First-principles data

| Compound | Symmetry | Case | Functional | Remark | Result |
|---|---|---|---|---|---|
| BiSbSeTe$_{2}$ | - | 2D sheet, +1.5% uniaxial strain in its plane, at right angles to a shortest lattice vector | DFT-PBEsol | - | strain energy 1.181 meV/atom; uniaxial membrane stress (negative in compression) 0.909 N/m |
| Sc5Al2N7 | R-3m | -1% uniaxial strain along [0001] | PET-MAD-S 1.6 (machine-learned potential) | - | strain energy 1.531 meV/atom; uniaxial stress σ (positive in tension) -4.628 GPa |
| SSn$_{6}$ | P-31c | -0.5% biaxial strain in the (0001) plane | rev-vdW-DF2 | doubtful | strain energy 0.351 meV/atom |
| Ga5AlP3As3 | Cm | +1% uniaxial strain along [100] | PET-OMat-S (machine-learned potential) | - | strain energy 0.582 meV/atom; uniaxial stress σ (positive in tension) 0.850 GPa |
| S$_{3}$TeW$_{2}$ | Pmc2$_{1}$ | -3.6% uniaxial strain along [100], other dimensions held | PET-OMat-S+D3(BJ) (machine-learned potential) | - | strain energy 16.82 meV/atom; uniaxial stress σ (positive in tension) -7.905 GPa |
| LaO$_{6}$Pb$_{2}$Ta | R-3 | +2.4% shear strain between [11-20] and [0001] | SevenNet-l3i5+D3(BJ) (machine-learned potential) | - | strain energy 1.187 meV/atom; shear component of the stress tensor 1.031 GPa |
| As$_{5}$Ga$_{4}$In | Imm2 | +2% biaxial strain in the (001) plane | DFT-PBE | - | strain energy 5.430 meV/atom; average in-plane normal stress (+ tensile, − compressive) 1.771 GPa |
| Ba$_{2}$O$_{6}$TiZr | Pmm2 | +1% biaxial strain in the (010) plane, other dimensions held | MACE-MPA-0 (machine-learned potential) | - | strain energy 2.592 meV/atom; average in-plane normal stress (+ tensile, − compressive) 2.781 GPa |